crystal  system  theory  remark  result
defect complex of an oxygen vacancy and an added hydrogen atom near the a-HfO₂/a-In₂O₃ heterointerface  2.0 Å into the amorphous HfO2 from interface 1  HSE06 hybrid DFT  one site in one model; includes a wider rearrangement of the stack; a lower structure may be missing; the passivant doesn't stay bonded at the defect; not checked against measurements  E_bind of H (isolated-atom reference, positive = stable against loss of the atom), EF at the amorphous In₂O₃ CBM 3.44 eV
CH₂CHCH₂ adsorbed on Ir(100)  1.19 nm² cell  optB88-vdW//rev-vdW-DF2  at best metastable in rev-vdW-DF2; a forced packing, past saturation  mean energy of formation per adsorbate from CH₄(g) and H₂(g) at 5.9 per nm² 2.29 eV